First-principles data

Compound, Space group, Case, Functional, Result
Cl4 Cu1 Ga1, #82, (001) plane strained biaxially by -2%, PBEsol, "energy difference ΔE with respect to the unstrained lattice 0.458 meV per atom; average in-plane normal stress (+ tensile, − compressive) -0.153 GPa"
Mg1 S1 Se1 Zn1, #115, "(001) plane strained biaxially by +3%, remaining dimensions unchanged", PET-OMAD-S (machine-learned potential), "energy difference ΔE with respect to the unstrained lattice 14.96 meV per atom; average in-plane normal stress (+ tensile, − compressive) 3.347 GPa"
K1 Rb1 Sn1 Zn1, #11, (001) plane strained biaxially by +1.2%, r2SCAN, "energy difference ΔE with respect to the unstrained lattice 0.442 meV per atom; average in-plane normal stress (+ tensile, − compressive) 0.154 GPa"
ordered Sn0.5Si0.5O2, #65, "uniaxial strain ∥ [001]: +2%, transverse dimensions constant", PET-OMat-S (machine-learned potential), energy difference ΔE with respect to the unstrained lattice 5.356 meV per atom; uniaxial normal stress (compression negative) 8.323 GPa
S2 Te1 Zn3, #24, "(001) plane strained biaxially by +3%, remaining dimensions unchanged", LDA, "energy difference ΔE with respect to the unstrained lattice 17.29 meV per atom; average in-plane normal stress (+ tensile, − compressive) 4.461 GPa"
Al2 Cu1 Ni1 Ru1, #107, under uniaxial strain of -1.2% in the [110] direction, SevenNet-l3i5 (machine-learned potential), energy difference ΔE with respect to the unstrained lattice 1.196 meV per atom; uniaxial normal stress (compression negative) -2.527 GPa
SnSi7, P3m1, +2.4% biaxial strain in the (0001) plane, MS-B86bl, "energy difference ΔE with respect to the unstrained lattice 14.74 meV per atom; average in-plane normal stress (+ tensile, − compressive) 4.478 GPa"
Pt1 S1 Se1, #12, (100) plane strained biaxially by -1.2%, rev-vdW-DF2, "energy difference ΔE with respect to the unstrained lattice 3.581 meV per atom; average in-plane normal stress (+ tensile, − compressive) -2.224 GPa"
Ba1 Se2 Te1, #99, (001) plane strained biaxially by +1%, r2SCAN, "energy difference ΔE with respect to the unstrained lattice 2.750 meV per atom; average in-plane normal stress (+ tensile, − compressive) 1.353 GPa"
ScO2, C2/m, "+3% uniaxial strain along [100], other dimensions held", r2SCAN, energy difference ΔE with respect to the unstrained lattice 10.27 meV per atom; uniaxial normal stress (compression negative) 10.15 GPa
B3 aluminium phosphide, -, under uniaxial strain of +1.2% in the [111] direction, LDA, energy difference ΔE with respect to the unstrained lattice 1.348 meV per atom; uniaxial normal stress (compression negative) 1.800 GPa
alpha-silicon nitride, -, (11-20) plane strained biaxially by +1.5%, GFN1-xTB (tight binding), "energy difference ΔE with respect to the unstrained lattice 5.611 meV per atom; average in-plane normal stress (+ tensile, − compressive) 5.149 GPa"
Ra1 S1 Sr1 Te1, #160, under uniaxial strain of +2% in the [0001] direction, r2SCAN+rVV10, energy difference ΔE with respect to the unstrained lattice 1.996 meV per atom; uniaxial normal stress (compression negative) 0.913 GPa
RbInO2, R-3m, -1.5% uniaxial strain along [0001], r2SCAN, energy difference ΔE with respect to the unstrained lattice 1.920 meV per atom; uniaxial normal stress (compression negative) -2.424 GPa
α-PbO2-type stannic oxide, #60, (001) plane strained biaxially by +0.8%, LDA, "energy difference ΔE with respect to the unstrained lattice 1.481 meV per atom; average in-plane normal stress (+ tensile, − compressive) 2.566 GPa"
rock-salt indium(III) nitride, #225, under uniaxial strain of -0.5% in the [111] direction, TM, energy difference ΔE with respect to the unstrained lattice 0.350 meV per atom; uniaxial normal stress (compression negative) -1.490 GPa